Computed values

Task: estimate the HSE06 on r2SCAN+rVV10 geometries result for perovskite-type CaTiO3 in which zirconium replaces 7 of the titanium atoms in 8 formula units (one quasi-random cell, stress-free, space group P-1) (remark: not checked against measurements).
Answer: calculated band gap 4.93 eV

Task: estimate the a mean-field microkinetic model on RPBE//rev-vdW-DF2 (worse than guessing on published processes) result for the thermal Ir ALD process (precursor: (1,5-cyclooctadiene)(ethylcyclopentadienyl)iridium(I), reactant: CH3CH(CH3)OH, substrate: Ir(111)) (doses: 10 Pa for 2 s then 100 Pa for 10 s, with 5 s purges, cod: 1,5-cyclooctadiene) (remark: this model missed its lab check; the model has no sink for the precursor's carbon, so any that stays limits growth; no growth of Ir; that may be false, as this functional puts deposition too far uphill).
Answer: net growth per cycle (GPC) of Ir at 100 °C 0.00 atoms/nm², net growth per cycle (GPC) of Ir at 200 °C 0.00 atoms/nm², net growth per cycle (GPC) of Ir at 300 °C 0.00 atoms/nm² and net growth per cycle (GPC) of Ir at 400 °C 0.00 atoms/nm²

Q: What does DFT-r2SCAN give for a Zn atom (bonded to 4 O and 1 H; to 4 O without the defect; 1.96 Å from the defect) at interstitial H (charge -1; as H on metal; nearest metals Ga at 1.6 Å, Zn at 2.0 Å, Zn at 2.1 Å, Zn at 3.2 Å and Zn at 3.3 Å) in a-In–Ga–Zn–O with cation ratio In:Ga:Zn = 1:3:6 (remark: such values missed their lab check; a learned potential made the glass; usually not the lowest form at this charge)?
A: The electric quadrupole interaction constant C_Q(⁶⁷Zn) is 20.9 MHz and the EFG asymmetry parameter η is 0.09.

Q: What does ωB97X-D3(BJ) give for gaseous Si(iPr)F2⁻ (singlet, anion of: difluoro(isopropyl)silicon)?
A: The center–ligand internuclear distance R(Si–C) is 1.952 Å, the center–ligand internuclear distance R(Si–F) is 1.690 Å, the C–Si–F angle is 96 ° and the θ(F–Si–F) is 98 °.

Task: estimate the ωB97M-V with measured sublimation enthalpies and rev-vdW-DF2's formation energy of the solid result for the reaction Co(iPr-amd)2(g) + 3/2 Al(CH3)2Cl(g) → CoAl(s) + 1/2 AlCl3(g) + 17/6 CH3CHCH2(g) + 2 CH3CN(g) + 2 HCN(g) + 9/2 CH4(g) (iPr-amd: N,N'-diisopropylacetamidinate) (remark: this method missed its lab check).
Answer: reaction enthalpy ΔH at T = 298 K 2.66 eV

Task: estimate the DFT-r2SCAN result for C on Si's site next to P on Si's site in beta-Si3N4 (P63/m) (charge -3).
Answer: Bader effective charge of an individual Si atom at a distance of 3.0 Å from the defect center 3.07 e, Bader effective charge of an individual N atom at a distance of 3.2 Å from the defect center -2.31 e, Bader effective charge of an individual Si atom at a distance of 3.3 Å from the defect center 3.09 e, Bader effective charge of an individual Si atom at a distance of 3.4 Å from the defect center 3.07 e, Bader effective charge of an individual N atom at a distance of 3.6 Å from the defect center -2.31 e and Bader effective charge of an individual Si atom at a distance of 3.8 Å from the defect center 3.08 e

Q: What does DFT-r2SCAN give for a Ga atom (bonded to 4 O at 1.80 to 1.90 Å) (the lower in coupling of 2 such) in amorphous InGaZnO4 cooled from the melt at 3 K/ps (defect-free, quenched sample 1) (remark: such values missed their lab check; a learned potential made the glass)?
A: The ⁷¹Ga quadrupole coupling constant (C_Q) is 13.7 MHz and the EFG asymmetry parameter η is 0.42.

Q: What does PBEsol on rescaled r2SCAN geometries (VASP) give for Mg on Al's site at the intrinsic stacking fault on (111) in AlP (F-43m) (charge -1, relative to its site in the bulk on the polar fault's lower-energy side) (remark: not checked against measurements; uncertain by about 0.005 eV from the potential step across the fault)?
A: The segregation energy in a hexagonally stacked layer 0.4 Å from the fault centre towards the cation face is -0.008 eV and the site energy E_site in hexagonal (ABA) stacking at a distance of 2.8 Å from the central plane of the fault in the anion-face direction is -0.018 eV.